crystal	system	method	remark	¹⁷O C_Q [MHz]
non-crystalline InGaZnO4 formed by cooling at 270 kelvin per picosecond	O atom (bonded to 2 In and 2 Zn at 1.98 to 2.18 Å), quenched, defect-free, sample ID 7	HSE06 on r2SCAN geometries	such values missed their lab check; a learned potential made the glass	1.96